Calculated properties

At the r²SCAN+rVV10 level, RbK3Au2Sb2 (space group Pm) shows a mean Bader charge on rubidium atoms of 0.73 e, a mean Bader charge on potassium atoms of 0.76 e, a mean Bader charge on gold atoms of -0.70 e and a mean Bader charge on antimony atoms of -0.80 e.
According to r2SCAN, KAc2AlO5 (space group I4/mcm) has a mean Bader charge on potassium atoms of 0.83 e, a mean Bader charge on aluminum atoms of 2.53 e, a mean Bader charge on actinium atoms of 2.24 e and a mean Bader charge on oxygen atoms of -1.57 e.
At the r2SCAN level, CrPd5 (space group P-62m) shows a mean Bader charge on chromium atoms of 1.03 e and a mean Bader charge on palladium atoms of -0.21 e.
At the r2SCAN level, Ca4NiGa3 (space group Pmm2) shows a mean Bader charge on calcium atoms of 1.32 e, a mean Bader charge on nickel atoms of -1.35 e and a mean Bader charge on gallium atoms of -1.31 e.
At the r²SCAN+rVV10 level, C10H12S3 (space group C2/m) shows a mean Bader charge on carbon atoms of -0.05 e, a mean Bader charge on hydrogen atoms of 0.03 e and a mean Bader charge on sulfur atoms of 0.06 e.
According to r²SCAN+rVV10, TlAg2TcCl8 (space group P-1) has a mean Bader charge on thallium atoms of 1.02 e, a mean Bader charge on silver atoms of 0.64 e, a mean Bader charge on technetium atoms of 1.69 e and a mean Bader charge on chlorine atoms of -0.50 e.
At the r2SCAN level, TaNb14Ir (space group Cmmm) shows a mean Bader charge on tantalum atoms of -0.04 e, a mean Bader charge on niobium atoms of 0.14 e and a mean Bader charge on iridium atoms of -1.96 e.
At the r²SCAN+U+rVV10 level, VBrCl2 (space group P-1) shows a mean Bader charge on vanadium atoms of 1.71 e, a mean Bader charge on bromine atoms of -0.51 e and a mean Bader charge on chlorine atoms of -0.60 e.
At the r2SCAN level, CsK2Au3 (space group P4/mmm) shows a mean Bader charge on cesium atoms of 0.75 e, a mean Bader charge on potassium atoms of 0.79 e and a mean Bader charge on gold atoms of -0.77 e.
According to r²SCAN+U, CeNi(PO4)2 (space group P-3m1) has a mean Bader charge on cerium atoms of 2.51 e, a mean Bader charge on nickel atoms of 1.49 e, a mean Bader charge on phosphorus atoms of 3.90 e and a mean Bader charge on oxygen atoms of -1.47 e.
According to r2SCAN, Sr2AuGe2Si (space group Fmmm) has a mean Bader charge on strontium atoms of 1.41 e, a mean Bader charge on gold atoms of -1.16 e, a mean Bader charge on germanium atoms of -0.69 e and a mean Bader charge on silicon atoms of -0.28 e.
At the r2SCAN level, Zr4CoCu3 (space group Pmm2) shows a mean Bader charge on zirconium atoms of 1.34 e, a mean Bader charge on cobalt atoms of -1.46 e and a mean Bader charge on copper atoms of -1.30 e.